Simulation summary

Crystal, Space group, System, Theory, Remark, Result
NbV4Rh, F-43m, +3% uniaxial strain along [001], r²SCAN, -, ρ 7.707 g/cm3; mean nearest-neighbour distance 2.586 Å; shortest bond length from Rh to its first coordination sphere 2.878 Å; longest center-to-vertex distance in the Rh coordination polyhedron 3.036 Å; average transverse strain -1.033 %
CaFe2BiO6, R3, spins ferromagnetic, MS-B86bl, doubtful: it includes the strain energy of another functional's geometry, ΔE_f -1.47 eV/atom
Co3PdSe4S4, C2/m, -, PET-OMat-S (machine-learned potential), doubtful: it includes the strain energy of another functional's geometry, ΔE_f -0.28 eV/atom
Ru4CuAl5, "P4/mmm, #123", "uniaxial strain ∥ [100]: +3%, transverse dimensions constant", PET-OMAD-S (machine-learned potential), -, E_strained − E_unstrained 9.534 meV/atom; uniaxial normal stress (compression negative) 7.555 GPa
Ni5PtSi3, "Amm2, #38", -, MACE-MPA-0 (machine-learned potential), -, lowest optical phonon frequency at Γ (imaginary shown as negative) 81.88 cm-1
In2TiCl6, "P-3m1, #164", -, rev-vdW-DF2, -, ΔE_f -1.45 eV/atom
W6CoMn2Ni3, "P4mm, #99", -, MGGAC, -, net magnetization 0.55 μB per atom
La2Mo4O15, "P2_1/c, #14", under biaxial strain of +1% in the (001) plane, GGA-PBEsol, -, lowest optical phonon frequency at Γ (imaginary shown as negative) 35.89 cm-1